DFT results

DFT-r2SCAN predicts that a neutral missing As atom (v_As) in tetragonal Be2GeSiAs4 (space group I-4, no. 82) (As-rich growth conditions) has a formation energy without structural relaxation of 3.65 eV and a Δμ_tot of 1 Bohr magnetons.

DFT-r2SCAN predicts that a neutral Sn vacancy in Sr2SnO4 (space group P42/ncm) (Sn-rich) has a formation energy without structural relaxation of 12.20 eV and a Δμ_tot of 2 Bohr magnetons.